Crystal & Symmetry & Case & Method & Remark & Electron affinity χ [eV] & measured \\
\hline
GaInAsSb (11-20) surface & #160 & slab thickness = 4.4 Å & GGA-PBE & - & 3.8 & - \\
GaAs (110) surface & - & slab thickness = 18.3 Å & GGA-PBE & - & 4.2 & electron affinity = 4.07 eV (single crystal, (110) face, photoelectric threshold minus gap) \\
As$_{2}$O$_{3}$ & #43 & 2D sheet, 1 layer thick & HSE06@PBE & - & 1.5 & - \\
HfZrS4 & P2/m & sheet, 2 layers & r2SCAN+D3(BJ)-ATM & - & 5.3 & - \\
InAs & - & (110) thin film, t ≈ 13 Å, outermost As atoms replaced with Sb & GGA-PBE & - & 4.3 & - \\
LaSi$_{2}$NbO$_{8}$ (100) surface & #119 & slab thickness = 7.0 Å & GGA-PBE & - & 4.6 & - \\
MgHf2O5 & Cmcm & (001) surface, 10.5 Å film & GGA-PBE & - & 1.9 & - \\
VReSe2S2 & - & sheet & MS2 & doubtful & 4.4 & - \\
GeSi3 & C2 & (100) surface, 6.8 Å film, hydrogen-capped & GGA-PBE & - & 3.8 & - \\
YAl2N3 & P-3m1 & (10-10) surface, 13.4 Å film & BLYP & - & 1.8 & - \\
Hf$_{2}$N$_{2}$O (001) surface & #15 & slab thickness = 4.8 Å & LAK & - & 2.2 & - \\
BiNbLi$_{2}$O$_{6}$ (11-20) surface & #148 & slab thickness = 10.5 Å & DFT-LDA & - & 6.6 & - \\